[GGA-PBEsol] NbPt (Pmma, no. 51) (remark: without LO-TO splitting): highest optical phonon frequency at Γ = 214 cm⁻¹
[GGA-PBEsol] Cd2HgSeTe2 (Imm2, no. 44) (remark: without LO-TO splitting): highest optical phonon frequency at Γ = 170 cm⁻¹
[PET-MAD-S 1.6 (machine-learned potential)] Ba2Cu2STeSe (Cm), +1% biaxial strain in the (001) plane (remark: without LO-TO splitting): highest optical phonon frequency at Γ = 260 cm⁻¹
[r²SCAN] ordered CdS0.4Se0.6 (R3m, no. 160), +1% (0001) biaxial strain (remark: without LO-TO splitting): highest optical phonon frequency at Γ = 286 cm⁻¹